Calculated properties

r²SCAN+rVV10 predicts that an N atom (in C6H17N2OZr; bonded to 2 C and Zr, and to Zr of the surface) of the adsorbed product of the step O-Zr(NEtMe)3* + H2O → O-Zr(NEtMe)2(OH)* + HNEtMe (earlier: Zr(NEtMe)4 binds at O-H and loses NEtMe as HNEtMe) on hydroxylated monoclinic ZrO₂ (1̄11) facet with 4.5 μ-OH groups per nm² (coverage 0.75 per nm²) (remark: the product may have lower forms) has a length of the N–C bond of 1.48 Å, a length of the N–Zr bond of 2.21 Å, a nitrogen–zirconium bond distance to the surface of 2.45 Å and a z − z(top heavy atom of the adsorbate-free surface) of 1.2 Å.
r²SCAN on HSE06 geometries predicts that Y substituting for Si in beta-Si₃N₄ (charge +1, spin 1, about Cs symmetry, nucleus: N with 3 Si at 1.74 to 1.78 Å, 2.78 Å from the atom with the most spin, mean of 2 alike) (remark: in a test radical the isotropic part was over 25% off the all-electron value) has an a_iso(¹⁴N) of 5.14 MHz and a ¹⁴N dipolar HFCC A_dip (A∥ = A_iso + 2A_dip) of 3.41 MHz.
DFT (r2SCAN) predicts that an O atom (of a hydroxyl; neighbours Zn at 2.00 Å (which has 4 O), In at 2.17 Å (3 O); H at 0.976 Å; 0.98 Å from the defect) at interstitial H (charge -1; as a hydroxyl; nearest metals In at 2.6 Å, Zn at 2.6 Å, Ga at 2.7 Å, Ga at 2.8 Å and In at 3.0 Å) in a-InGaZnO₄ (remark: not checked against measurements; a learned potential made the glass; metals trap two of the electrons, and in HSE06 such forms are almost never as stable as charge +1; includes a lasting rearrangement of the glass; without the cell's charged background, about 0.2 eV higher per unit of positive charge; with the core hole its sign may differ) has an O 1s binding energy shift in the initial-state approximation, relative to the O mean in the pristine film of -0.20 eV and an O 1s binding energy shift in the initial-state approximation, relative to the same atom without the defect of 0.37 eV.
ωB97M-V//ωB97X-D3(BJ) predicts that the gas-phase dissociative ionization e⁻ + OsO3F2 → OsO3F + F⁺ + 2 e⁻ (remark: not checked against measurements) has a thermochemical threshold Eth(0 K) of 20.28 eV.